Computed values

[r2SCAN+rVV10] Ba3AlBi3 in #64: electron mass (along c) = 0.42 m_e, electron mass (along a) = 0.63 m_e, electron mass (along b) = 0.64 m_e
[r²SCAN] perovskite LaZrO2N: electron mass (along b) = 0.38 m_e, electron mass (along c) = 0.89 m_e, electron mass (along a) = 0.93 m_e
[r2SCAN+rVV10] Cs4K2BiAs in #187: electron mass (in the ab plane) = 0.19 m_e, electron mass (along c) = 0.18 m_e
[r2SCAN+rVV10] C11H9ClN4OS2 in #2: electron mass (along c) = 3.9 m_e
[r²SCAN] Ca2CuRh3O8 in #8: electron mass (along b) = 3.4 m_e, electron mass (at 10° from the normal to the bc plane) = 16 m_e, electron mass (at 10° from c) = 30 m_e
[r2SCAN+rVV10] C17H17N3OS in #2: electron mass (at 12° from c) = 3.9 m_e, electron mass (at 11° from a) = 7.8 m_e, electron mass (at 11° from the normal to the ac plane) = 12 m_e
[r²SCAN] LiCm5S8 in #82: electron mass (in the ab plane) = 0.69 m_e, electron mass (along c) = 1.2 m_e
[r2SCAN+U] Na3TiCl6 in #14: electron mass (at 4° from c) = 5.6 m_e, electron mass (at 4° from the normal to the bc plane) = 8.3 m_e, electron mass (along b) = 12 m_e
[r2SCAN+rVV10] Ge2TeSe in #26: electron mass (along b) = 0.21 m_e, electron mass (along a) = 0.21 m_e, electron mass (along c) = 0.66 m_e
[r²SCAN] Cs2MgBe2S4 in C2/m: electron mass (along b) = 0.52 m_e, electron mass (at 3° from the normal to the bc plane) = 0.71 m_e, electron mass (at 3° from c) = 1.4 m_e
[r²SCAN] HgZnS2 in #31: electron mass (along b) = 0.12 m_e, electron mass (along a) = 0.13 m_e, electron mass (along c) = 0.14 m_e
[r²SCAN] Li3(NH)(NH2) in Pm: electron mass (along [10−1]) = 0.48 m_e, electron mass (at 20° from [101]) = 0.53 m_e, electron mass (along b) = 0.54 m_e